DFT results

monoclinic Ba₂CeUO₆ (barium cerium uranium oxide) [C2/m]
functional: r2SCAN+U
5p orbital population per Ba atom (occupied states): 5.9
centroid of the occupied Ba 5p PDOS (E_VBM = 0): -13.72 eV
5d orbital population per Ce atom (occupied states): 1.2
centroid of the occupied Ce 5d PDOS (E_VBM = 0): -4.94 eV
4f orbital population per Ce atom (occupied states): 1.2
centroid of the occupied Ce 4f PDOS (E_VBM = 0): -0.43 eV

monoclinic Y₂Sc₃S₆ (yttrium scandium sulfide) [C2/m]
functional: r2SCAN
optical reflectivity R at 450 nm: 10 %
optical reflectivity R at 550 nm: 7 %
optical reflectivity R at 633 nm: 26 %
optical reflectivity R at 650 nm: 31 %

orthorhombic Sc₂IrSi (scandium iridium silicide) [Amm2]
functional: r2SCAN
PDOS(EF) of scandium 3d orbitals per eV per atom of Sc: 0.59
PDOS(EF) of iridium 5d orbitals per eV per atom of Ir: 0.37
PDOS(EF) of silicon 3p orbitals per eV per atom of Si: 0.43

monoclinic YPt₂Ge₃ (yttrium platinum germanide) [C2/m]
functional: r2SCAN
heat of formation: -0.71 eV atom⁻¹

monoclinic BrF₂NaSn [P2₁/m]
functional: HSE06
calculated electronic band gap: 4.14 eV

rhombohedral Y-Rh-Bi compound Y₃Rh₈Bi [R3m]
functional: r2SCAN
avg. Bader vol. (Y): 14.4 Å³
avg. Bader vol. (Rh): 18.3 Å³
avg. Bader vol. (Bi): 21.8 Å³

Nb2Se3S [P3m1]
functional: r2SCAN+rVV10
11 component of the elastic stiffness tensor in Voigt notation: 160 GPa
12 component of the elastic stiffness tensor in Voigt notation: 56.1 GPa
13 component of the elastic stiffness tensor in Voigt notation: 11.3 GPa
33 component of the elastic stiffness tensor in Voigt notation: 43.7 GPa
44 component of the elastic stiffness tensor in Voigt notation: 12.7 GPa
14 component of the elastic stiffness tensor in Voigt notation: 0.2 GPa

orthorhombic Cu₂F₂O [Fddd]
functional: r2SCAN
G: 14.7 GPa
E: 39.2 GPa
ν: 0.33
crystal density: 4.12 g/cm^3
bulk modulus (K): 22.0 GPa
A^U: 11

trigonal AgV₃O₈ (silver vanadium oxide) [P3̄m1]
functional: HSE06
calculated electronic band gap: 1.93 eV

triclinic Cr(C₃H₆O)₂(SCN)₂ [P1̄]
functional: r2SCAN+rVV10
2p orbital population per C atom (occupied states): 2.6
centroid of the occupied C 2p PDOS (E_VBM = 0): -6.97 eV
2p orbital population per O atom (occupied states): 4.6
centroid of the occupied O 2p PDOS (E_VBM = 0): -6.66 eV
3p orbital population per S atom (occupied states): 4.3
centroid of the occupied S 3p PDOS (E_VBM = 0): -3.87 eV

cubic Ba₄GeP₄ [P4̄3n]
functional: r2SCAN+rVV10
B/G: 1.93
speed of longitudinal sound waves: 4.14 km s⁻¹
speed of sound (transverse waves): 2.29 km s⁻¹
mean sound speed: 2.56 km s⁻¹
Debye temperature TD: 242 K
minimum lattice thermal conductivity: 0.49 W m⁻¹ K⁻¹

rhombohedral Y-Rh-In compound Y₃Rh₈In [R3m]
functional: r2SCAN
5p orbital population per In atom (occupied states): 2.0
band center ε_5p − EF of occupied In states: -3.40 eV